- cubic IrAu7 [Fm-3m]: DFT-HSE06 computed band gap 0.00 eV